r2SCAN+U run on CuCoAs2O7 (P1) finished: net magnetic moment = 0.0 μB/atom
r2SCAN run on AlW (P4/nmm) finished: states at the Fermi level = 0.40 per eV per atom
r2SCAN run on FeCo7 (P4/mmm) finished: bulk modulus = 207 GPa
r2SCAN run on IrInBiO₆ (P-31c) finished: largest spin moment within a sphere = 1.01 μB
r2SCAN run on BaCu2In5 (Immm) finished: plasma frequency = 4.65 eV, rms Fermi velocity = 7.79 ×10⁵ m/s, resistivity times mean free path = 18.7 ×10⁻¹⁶ Ω m², lowest plasma frequency = 4.09 eV, highest plasma frequency = 5.36 eV, resistivity times mean free path along best axis = 14.7 ×10⁻¹⁶ Ω m²
r2SCAN run on AlRh₂Y (Fm-3m) finished: interband ε2 (3 eV) = 11, interband ε2 (5 eV) = 7.0
r2SCAN run on AgCa₃Si₃ (C2/m) finished: interband ε2 (3 eV) = 14, interband ε2 (5 eV) = 6.5
r2SCAN run on Ni₃Tb₂B₆ (Cmmm) finished: interband ε2 (3 eV) = 12, interband ε2 (5 eV) = 6.3
r2SCAN+U run on Na2CuVF7 (Pnma) finished: field gradient Vzz (Cu) = -22.4 ×10²¹ V/m², field gradient's asymmetry (Cu) = 0.06, quadrupole coupling size (Cu) = 119 MHz, highest NQR line (Cu) = 59.7 MHz, field gradient Vzz (V) = -8.66 ×10²¹ V/m², field gradient's asymmetry (V) = 0.68
r2SCAN+U+rVV10 run on Mg2NiCl6 (C2/m) finished: electron mass within layers = 4.6 m_e, electron density of states mass = 12 m_e, effective density of conduction states at 300 K = 1.1e+21 per cm³, distance to the next conduction band of its spin = 0.02 eV, hole mass = 2.2 m_e, hole mass within layers = 1.5 m_e
r2SCAN run on BaCm(CO₃)₂F (R-3m) finished: formation energy = -2.6 eV/atom
r2SCAN run on Ta₆S (P-1) finished: field gradient Vzz (S) = 1.84 ×10²¹ V/m², field gradient's asymmetry (S) = 0.47, quadrupole coupling size (S) = 3.10 MHz, highest NQR line (S) = 1.60 MHz
r2SCAN run on RbAcS₂O₈ (P-1) finished: field gradient Vzz (Rb) = 3.79 ×10²¹ V/m², field gradient's asymmetry (Rb) = 0.33, quadrupole coupling size (Rb) = 12.2 MHz, highest NQR line (Rb) = 6.23 MHz, field gradient Vzz (Ac) = -13.9 ×10²¹ V/m², field gradient's asymmetry (Ac) = 0.76
r2SCAN+rVV10 run on VCrTe₄ (C2/m) finished: states at the Fermi level per eV per atom of its element (Cr 3d) = 0.26, states at the Fermi level per eV per atom of its element (V 3d) = 0.78, states at the Fermi level per eV per atom of its element (Te 5s) = 0.010, states at the Fermi level per eV per atom of its element (Te 5p) = 0.34
r2SCAN run on Zn₃CuTi₂ (Pmm2) finished: electrons per atom (filled shells, Ti 3d) = 3.1, band centre from the Fermi level (filled shells, Ti 3d) = -1.60 eV, electrons per atom (filled shells, Cu 3d) = 9.7, band centre from the Fermi level (filled shells, Cu 3d) = -3.35 eV, electrons per atom (filled shells, Zn 3d) = 9.9, band centre from the Fermi level (filled shells, Zn 3d) = -7.43 eV
r2SCAN+U run on FeCoGe₂O₆ (C2/c) finished: calculated least direct gap = 1.10 eV